Calculations on the reaction Si-C + H2O → Si-OH + H-C of one molecule with one Si-C bond in Si42C10O64 model of amorphous silicon oxycarbide containing 9 at.% carbon and no hydrogen (at one 1.87 Å bond picked as typical, with the attacked Si bonded to 2 O and 2 C, and the leaving C to 4 Si at angles of 101°, 105° and 127° to the bond) with PBE0-D3(BJ) on r2SCAN+rVV10 geometries (remark: the same calculation in r2SCAN+rVV10 missed its lab check on reaction energies; the glass is a bond-switching model) yield an energy of reaction from the separated gas molecule and glass, negative when energetically favored of 1.52 eV.
With HSE06 on r2SCAN geometries, we obtain for an O atom (bonded to 3 Ga; 2.98 Å from the defect) at interstitial H (charge -1; as a hydroxyl; nearest metals Ga at 2.4 Å, Ga at 2.5 Å, Zn at 2.8 Å, Ga at 2.9 Å and Ga at 3.1 Å) in a-InGaZnO4 (remark: such values missed their lab check; a learned potential made the glass; metals trap two of the electrons, and in HSE06 such forms are almost never as stable as charge +1) a ¹⁷O quadrupolar coupling constant C_Q of 4.94 MHz.
Calculations on a Sn atom (in C4H12N2Sn; bonded to 2 N, and to 4 Mo of the surface) of reacted Sn(NMe2)4 (split into C4H12N2Sn (on Mo) and 2 × C2H6N (on Mo)) on pristine Mo(110) (coverage 0.89 per nm²) with r2SCAN+rVV10 (remark: other products may be lower) yield a shortest Sn–N bond of 2.07 Å, a maximum bond distance r_max(Sn–N) of 2.20 Å, a min. Sn-Mo bond length (to surface) of 2.67 Å, a maximum Sn–Mo bond distance to the substrate of 3.07 Å and a height above the topmost non-hydrogen atom of the adsorbate-free surface of 2.3 Å.
With PBE0-D3(BJ)//ωB97X-D3(BJ), we obtain for the gas-phase ion-pair formation e⁻ + BiMe2 → BiMe⁺ + CH3⁻ + e⁻ (remark: not checked against measurements) a reaction threshold energy from thermochemistry at 0 K of 9.34 eV.
Calculations on an N atom (bonded to 2 H and N, and to Ir of the surface) of intact adsorbed N2H4 on (111) surface of iridium with 25% of its fcc hollows occupied by oxygen in a 2×2 superstructure (coverage 0.98 per nm²) with r2SCAN ΔSCF on r2SCAN+rVV10 geometries yield a N 1s core-electron binding energy (CEBE) from EF on a scale anchored to one measured line of 400.58 eV.
Calculations on the gas-phase reaction Mo(CO)5 + HOSiH2OSiH2OH → MoH(OSiH2OSiH2OH)(CO)5 (second reactant: a molecular model of a pair of neighbouring silanols; surface modeled: silica) with PW6B95-D3(BJ)//ωB97X-D3(BJ) (remark: not checked against measurements; the product's new H bridges the metal and a ligand's carbon) yield an enthalpy change of the reaction at 298 K of 22.7 kJ mol⁻¹.
With r2SCAN+rVV10, we obtain for single Ag atom on a pristine 2D GaSe sheet, one monolayer thick and freestanding (at the transition state for passing through) an atom–sheet distance, measured from the sheet's mid-plane of 1.54 Å, a net atomic charge of Ag from Bader analysis of 0.01 e, a μ_Ag (Hirshfeld) of 0.13 μB, a M_tot of 1 μB, a r_min(Ag–Ga) of 2.48 Å and a r_min(Ag–Se) of 2.54 Å.
Calculations on an unsupported (-101) nanosheet comprising 8 cationic layers of m-ZrO2 (P21/c) (with 1 H2O taken up on each face per 35 Å² cell) with r2SCAN on r2SCAN+rVV10 geometries (remark: not checked against measurements; sensitive to the arrangement of H) yield an absolute value of the vacuum-level discontinuity across the film of 0.00 eV.
Calculations on orthorhombic NiP2Ta (space group Pnma, No. 62) (r2SCAN structure, axes b < a < c) with DFT-r2SCAN yield a Fermi velocity averaged over the Fermi surface of 4.30 ×10⁵ m/s.
Calculations on rutile TiO2 ((110) film strained 50% of the way to the lattice of IrO2, space group Cmm2, the ideal rutile cell's axes a ≤ b) with DFT-PBEsol (remark: not checked against measurements; the cell is polar, so this may be a frozen ferroelectric's response; undoped rutile TiO2 comes out much too soft) yield an ionic polarisation using formal charges of 29.2 μC/cm².
With r2SCAN-D4/SMD//B3LYP-D4 with no outer waters, we obtain for the reaction [Sn(H2O)5]²⁺ + C3H2O4²⁻ ⇌ [Sn(C3H2O4)(H2O)2] + 3 H2O in aqueous solution (ligand, in any protonation state: malonate) (remark: the same calculation in ωB97M-V/SMD missed its lab check; the method's mean absolute error on like measurements is 8.8 log units) a log₁₀ K_bind (25 °C) of 20.0.
With r2SCAN+rVV10, we obtain for Zr(NMe2)4 adsorbed on α-quartz SiO2(0001) with 9.7 geminal silanols per nm² (coverage 0.70 per nm², intact) (remark: at best metastable, as a reacted form is lower in r2SCAN+rVV10) a substrate deformation energy E_def,sub of 0.01 eV, an adsorbate contribution to the deformation energy of 0.04 eV, an interaction energy of the strained adsorbate and surface in the distortion/interaction analysis of -0.85 eV and an E_ads,nl (nonlocal dispersion part of the adsorption energy) of -0.59 eV.